Computed values

With MACE-MPA-0+D3(BJ) (machine-learned potential), we obtain for the (010) surface of monoclinic Cd3Mg2S2Se3 (space group Cm) (4.2 Å film) a surface energy of 0.48 J/m^2.

With MGGAC, we obtain for neutral antisite Zr on the At sublattice in trigonal VZrAt6 (space group P-31m) (24-atom cell) (remark: doubtful: the run may have ended in a false, metastable or unconverged electronic or spin state) a computed largest spacing between adjacent energy levels near the Fermi level of 0.303 eV and a computed HOMO-LUMO energy gap ΔEHL of 0.303 eV.

Calculations on tetragonal Pd4CaGe2 (space group P4_2/mnm) with HSE06 yield a density of states N(E) averaged over approximately EF ± 0.4 eV of 0.374 states/eV per atom.

Calculations on a neutral La interstitial in La4Ge3 (space group I-43d) (28-atom cell, La-rich) with PBEsol yield an E_f of 1.72 eV.

Calculations on neutral antisite Al on the P sublattice (site 3 of 6) in monoclinic Al2GaIn3P6 (space group Pm) (24-atom cell, from the pure elements) with PET-OMAD-S (machine-learned potential) yield an E_f of 3.30 eV.

Calculations on the (010) surface of monoclinic In2AgBa2 (space group C2/m) (10.4 Å film) with r2SCAN yield a workfunction of 2.86 eV.

Calculations on a Pd atom occupying an Ag lattice site in tetragonal ZnAgBa4 (space group P4/mmm) (11.1% Pd) with HSE06 yield a density of states N(E) averaged over approximately EF ± 0.4 eV of 0.905 states/eV per atom.

With HSE06, we obtain for neutral interstitial Li in rhombohedral OsFrF6 (space group R-3) (24-atom cell, from the pure elements) (remark: doubtful: it includes the strain energy of another functional's geometry) an E_f of -2.24 eV.

Calculations on Bi substituting for Te (site 1 of 2) in SnPtS3Te (space group Cm) (1 in 4) with r2SCAN+D3(BJ) yield a substitutional energy of 0.38 eV.

Calculations on a neutral Pd-on-As antisite (8-fold site) in Pd2As (space group Cc) (36-atom cell) with PBEsol yield a density of states N(E) averaged over approximately EF ± 0.4 eV of 0.455 states/eV per atom.

Calculations on tetragonal Ga4Y16InMg11 (space group I4/mmm) with rev-vdW-DF2 yield a density of states N(E) averaged over approximately EF ± 0.4 eV of 0.890 states/eV per atom.

Calculations on the (010) surface of ZrTi3N2 (space group Amm2) (10.4 Å film) with r2SCAN+SOC yield a workfunction of 3.61 eV.

With TM, we obtain for a Ga atom occupying a Sn lattice site in D019 SnNi3 (1 in 6) (remark: doubtful: it includes the strain energy of another functional's geometry) a substitutional energy of -0.09 eV.

With r2SCAN, we obtain for HgInPSe (space group R3m) a V/N of 27.4 Å³/atom.

With PBEsol, we obtain for the (001) surface of tetragonal CuPt2 (space group I4/mmm) (5.6 Å film) a surface energy of 2.23 J/m^2.

Calculations on a Bi atom occupying an As lattice site (9-fold site) in hexagonal Co6HfAs4 (space group P-6m2) (1 in 12) with PBEsol yield a density of states N(E) averaged over approximately EF ± 0.4 eV of 0.750 states/eV per atom, a spin polarisation near the Fermi level of -2.86 %, a net spin magnetisation per cell of 1.654 μB and a maximum local spin moment of 0.279 μB.

Calculations on cubic ScNaCs2H6 (space group Fm-3m) with LDA+SOC yield a hole effective mass (harmonic mean over directions) of 0.969 mₑ.

With r2SCAN, we obtain for the neutral C vacancy (site 5 of 6) in monoclinic V2WNb3C6 (space group Pm) (24-atom cell, from the pure elements) an E_f of -0.22 eV.

Calculations on the (11-20) surface of rhombohedral GdKTe2 (space group R-3m) (8.9 Å film) with HSE06 (remark: doubtful: it includes the strain energy of another functional's geometry) yield a surface energy of 0.46 J/m^2.

Calculations on neutral interstitial O in monoclinic Zn2HgSSe2 (space group Pm) (24-atom cell, from the pure elements) with PBEsol yield an E_f of -0.06 eV.

Calculations on a neutral Nb self-interstitial in trigonal NbTaMgBa3O9 (space group P3m1) (30-atom cell) with GW (G0W0@r2SCAN) yield a computed largest spacing between adjacent energy levels near the Fermi level of 1.765 eV and a computed HOMO-LUMO energy gap ΔEHL of 1.047 eV.

With r2SCAN, we obtain for the (010) surface of monoclinic Nb3Ti2N5 (space group C2/m) (8.6 Å film) an average nearest-neighbour interatomic distance of 2.098 angstrom, a vertical distance between the film's topmost and bottommost nuclei of 6.964 angstrom and a shortest nearest-neighbor distance of 2.014 angstrom.

Calculations on orthorhombic TaSr2RbO5 (space group Immm) with r2SCAN yield a computed lowest direct bandgap of 3.980 eV.

Calculations on FeCo2PdN (space group P2/m) with PBEsol yield a density of states N(E) averaged over approximately EF ± 0.4 eV of 0.971 states/eV per atom, a spin polarisation near the Fermi level of -53.53 % and a maximum local spin moment of 2.498 μB.